First-principles data

Co₂Rh [Pnma]; DFT-PBEsol; mass per unit volume: 10.50 g/cm^3; decomposition energy (negative if stable): 58 meV atom⁻¹; DOS at the Fermi level: 1.03 per eV per atom